Computed values

We ran HSE06 hybrid DFT on Co4MnFe3 (space group Im-3m, #229) and found that its compression modulus is 159 GPa. We ran PET-MAD-S 1.6 (machine-learned potential) on TlSbF6 (space group R-3, #148) and found that its compression modulus is 19 GPa. We ran PET-OMat-S (machine-learned potential) on TaNb3B4 (space group Cm) and found that its compression modulus is 262 GPa. We ran DFT (PBEsol) on Sc6Sn2O (space group Fm-3m, #225) and found that its compression modulus is 88 GPa. We ran r2SCAN meta-GGA on Mg2Ge2PN3 (space group C2) and found that its compression modulus is 125 GPa. We ran AM05 on Ti2Au (space group I4/mmm, #139) and found that its compression modulus is 148 GPa. We ran HSE06 hybrid DFT on Ti3Zn2CuGa6 (space group C2/m) and found that its compression modulus is 119 GPa. We ran MACE-MPA-0 (machine-learned potential) on Zr3Sc3Ru2Au4 (space group I4/mmm, #139) and found that its compression modulus is 120 GPa.